Calculated properties

rhombohedral In2SeS2 in R3m, no. 160
functional: DFT (r2SCAN)
bulk modulus K: 27 GPa

Na2LaAcO2N2H2 in P-3m1
functional: DFT (r2SCAN)
formation energy from the elements: -1.55 eV atom⁻¹

monoclinic Y4Si2O7N2 in P21/c, no. 14
functional: DFT (r2SCAN)
net spin moment: 0.00 μB/atom

cubic HfO2 in Fm-3m
functional: hybrid DFT (HSE06)
net spin moment: 0.00 μB/atom

Ti3O4 in Cmmm
functional: DFT (r2SCAN)
modulus of rigidity (G): 98 GPa
elastic modulus: 251 GPa

triclinic BaMg3Ga2Ge2O10Cl2 in P-1, no. 2
functional: DFT (r2SCAN)
modulus of rigidity (G): 33 GPa
elastic modulus: 87 GPa

triclinic Li2Al2VO5 (lithium aluminum vanadium oxide) in P-1, no. 2
functional: DFT (r2SCAN)
formation energy from the elements: -2.78 eV atom⁻¹

rhombohedral Li2Sb(AsF6)F6 in R-3, no. 148
functional: r2SCAN+rVV10
bulk modulus K: 28 GPa

ZnInGa2AsS4 in P1, N on S's site
functional: the study of a defect (r2SCAN+rVV10, against HSE06's band edges, with one trapped carrier's self-interaction removed)
defect formation energy at mid-gap under the most favorable growth conditions: 1.86 eV

MgGeAs2 in I-42d
functional: the study of doping limits (r2SCAN+rVV10, against HSE06's band edges)
p-type doping limit above the VBM: 0.14 eV
n-type doping limit below the CBM: 0.17 eV

IrGe2 in Cmce
functional: DFT (r2SCAN)
net spin moment: 0.00 μB/atom

rhombohedral TiSi2N4 in R-3m, no. 166
functional: hybrid DFT (HSE06)
computed band-gap energy: 1.86 eV

rhombohedral CsNi3FeO8 (cesium nickel iron oxide) in R-3m, no. 166
functional: r2SCAN+U
formation energy from the elements: -1.08 eV atom⁻¹

tetragonal SnGe2O6 in P42/mnm, no. 136
functional: DD-r2SCANH with spin-orbit coupling
computed band-gap energy: 4.38 eV

ScRu2Si2 in I4/mmm
functional: r2SCAN+rVV10
ρ_calc: 6.47 g/cc
energy above the convex hull of competing phases: 43 meV atom⁻¹
E_coh: 6.29 eV atom⁻¹
electronic density of states at the Fermi level N(EF): 0.48 per eV per atom

TaB in Pnma, (210) surface
functional: DFT (r2SCAN)
vacuum work function: 4.39 eV
measured: TaB (Cmcm): work function = 2.89 eV

orthorhombic BiAs3O6 in Pnma, no. 62
functional: r2SCAN+rVV10
atomic volume: 16.3 Å³ per atom

Mg9Ni4Cu5Sb9 in I-4m2, (100) surface
functional: DFT (r2SCAN)
Ead of H using r²SCAN: -0.58 eV

triclinic Cu2CdSiS4 in P-1, no. 2
functional: hybrid DFT (HSE06)
computed smallest valence-to-conduction band separation at the same k-point: 2.39 eV
measured: Cu2CdSiS4 (orthorhombic, Pmn21): band gap = 2.45 eV

tetragonal SiO2 in I-42d, no. 122
functional: r2SCAN+rVV10
ρ_calc: 2.31 g/cc
energy above the convex hull of competing phases: 20 meV atom⁻¹
E_coh: 6.54 eV atom⁻¹
measured: SiO2 (amorphous): density = 2.27 g/cm³ (300 K); SiO2 (phase not stated): cohesive energy = 1857 kJ/mol (atomisation enthalpy)

CaHfTeO6 in Pna21
functional: DFT (r2SCAN)
modulus of rigidity (G): 77 GPa
elastic modulus: 194 GPa

trigonal AgAu2Al6 intermetallic in P-3m1, no. 164
functional: DFT (r2SCAN)
formation energy from the elements: -0.32 eV atom⁻¹

Sc2ZrTi2C4 in C2/m
functional: DFT (r2SCAN)
remark: the magnetic order is undecided
maximum local moment m_max: 0.06 μB
magnetic polarization J: 0.08 T
magnitude of the spin polarization at the Fermi level: 43 %

rhombohedral LuMo(PO4)3 in R3c, no. 161
functional: DFT (r2SCAN)
formation energy from the elements: -2.52 eV atom⁻¹

tetragonal Ti3VReCoO in I41md, no. 109
functional: DFT (r2SCAN)
formation energy from the elements: -1.03 eV atom⁻¹

cubic Bi3Al5O12 (bismuth aluminum oxide) in Ia-3d, no. 230
functional: DFT (r2SCAN)
remark: with most of the surface rearranged
Wulff-shape surface energy Σγ_hkl A_hkl/ΣA_hkl: 1.23 J/m²
flatness of the Wulff polyhedron: 1
degree of elongation of the equilibrium particle shape: 1
formation energy of a 5 nm nanoparticle: -2.405 eV atom⁻¹

trigonal CaAl2C2 (calcium aluminum carbide) in P-3m1, no. 164
functional: DFT (r2SCAN)
atomic volume: 12.9 Å³ per atom

hexagonal Nb2CP in P63/mmc, no. 194
functional: DFT (r2SCAN)
bulk modulus K: 233 GPa

hexagonal ErCu2Al3 intermetallic in P6/mmm, no. 191
functional: DFT (r2SCAN)
ρ_calc: 6.43 g/cc
energy above the convex hull of competing phases: -5 meV atom⁻¹
electronic density of states at the Fermi level N(EF): 0.23 per eV per atom

cubic Mn3Co8Si5 (manganese cobalt silicide) in Pm-3m, no. 221
functional: DFT (r2SCAN)
bulk modulus K: 238 GPa

triclinic La8Sc8SbAsSe20Br2 in P1, no. 1
functional: DFT (r2SCAN)
electronic dielectric permittivity εel (r2SCAN meta-GGA): 8.54

hexagonal Hg3MoTe2 (mercury molybdenum telluride) in P-6m2, no. 187, (0001) face, slab: large
functional: learned potential, on a structure that it relaxed and DFT didn't
MLIP adsorption energy of O (MLIP-relaxed structure, no DFT relaxation): 2.71 eV
OOH adsorption energy from a machine learning potential (structure relaxed with that potential, not DFT): 4.88 eV
adsorption energy difference (O minus OOH) from a machine-learning interatomic potential at its own optimized geometry without DFT reoptimization: -2.17 eV